DFT results

crystal & case & theory & remark & log10 of the reactive sticking coefficient at 300 °C, neglecting site blocking by the layer \\
\hline
CH$_{3}$CH(CH$_{3}$)OH(ads) → CH$_{3}$CH(CH$_{3}$)O(ads) + H(ads) on Me-amd-precovered (2.5 nm⁻²) Ir(111) & 1.61 nm² cell, Me-amd: N,N'-dimethylacetamidinate & harmonic transition-state theory on RPBE//rev-vdW-DF2 & any barrier to entering the layer is left out; may be too fast, as any rise to the separated fragments isn't counted & -16.1 \\
loss of one F atom from adsorbed MoF$_{5}$ to the Mo(110) surface, leaving MoF$_{4}$* and F*, at an oxygen precoverage of 10.7 atoms per nm² & lateral cell area: 1.12 nm² & harmonic transition-state theory on RPBE//rev-vdW-DF2 & the layer has a lower arrangement that the search missed; the barrier may be too high, as the path starts above the reactants' lowest state; the layer rearranges into a higher form than its reference, and a lower one may exist; may be too fast, as any rise to the separated fragments isn't counted & -14.8 \\
reaction Ru(dmbd)(CO)3* → Ru(dmbd)(CO)2* + CO* on Ru(10-15) precovered with 5.9 CO per nm² & 1.69 nm² cell, dmbd: 2,3-dimethylbutadiene & harmonic transition-state theory on rev-vdW-DF2 & this method missed its lab check on clean surfaces' barriers; any barrier to entering the layer is left out; no saddle, and the path may rise further; may be too fast, as any rise to the separated fragments isn't counted & 0.0 \\